Simulation summary

- cubic intermetallic Ti2CoMg in #216: PBEsol+DMFT calculated bandgap energy 0.00 eV
- orthorhombic calcium lanthanum yttrium telluride (CaLaY2Te4) in #65: r²SCAN calculated bandgap energy 0.00 eV
- K2PbMnV2O8 in P-3m1: HSE06 calculated bandgap energy 3.99 eV
- tetragonal intermetallic MnNi6Ga in #123, uniaxial [001] strain of -2.4%: PBEsol calculated bandgap energy 0.00 eV